Computed values

Compound; Space group; Method; Result
Pd₅Bi; Cmme; r²SCAN; "mean Bader basin volume (Pd) 16.0 Å³; mean Bader basin volume (Bi) 18.3 Å³"
C₁₃H₂₂O₅; P1̄; r²SCAN+rVV10; "electron density of states mass 12 m_e; effective density of conduction states at 300 K 1.1e+21 per cm³; distance to the next conduction band 0.00 eV; hole mass 14 m_e; hole density of states mass 9.4 m_e; effective density of valence states at 300 K 7.2e+20 per cm³"
La₆CoBi₂; Amm2; r²SCAN+rVV10; "states at the Fermi level per eV per atom of its element (La 5d) 0.66; states at the Fermi level per eV per atom of its element (La 4f) 0.066; states at the Fermi level per eV per atom of its element (Co 3d) 0.24; states at the Fermi level per eV per atom of its element (Bi 6s) 0.010; states at the Fermi level per eV per atom of its element (Bi 6p) 0.10"
MnVO₄; Cm; r²SCAN+U; "mean Bader basin volume (Mn) 7.7 Å³; mean Bader basin volume (V) 6.5 Å³; mean Bader basin volume (O) 12.3 Å³"
BaPt₂Ga₂; P2₁/c; r²SCAN; states at Fermi level with spin-orbit coupling 0.37 per eV per atom
BaGa₄Te₇; Pmn2₁; r²SCAN+rVV10; "electrons per atom (filled shells, Ba 5p) 6.0; band centre from the valence band top (filled shells, Ba 5p) -13.71 eV; electrons per atom (filled shells, Ga 4s) 1.1; band centre from the valence band top (filled shells, Ga 4s) -6.97 eV; electrons per atom (filled shells, Ga 4p) 1.9; electrons per atom (filled shells, Te 5s) 1.7"
Cu6Zn3Al; P21/m; r²SCAN; states at the Fermi level 0.26 per eV per atom
C₆H₄Cl₄GaNSTe; P1̄; r²SCAN+rVV10; "quadrupole coupling size (Ga) 4.98 MHz; highest NQR line (Ga) 2.84 MHz; field gradient Vzz (Te) 57.8 ×10²¹ V/m²; field gradient's asymmetry (Te) 0.81; field gradient Vzz (S) 9.73 ×10²¹ V/m²; field gradient's asymmetry (S) 0.08"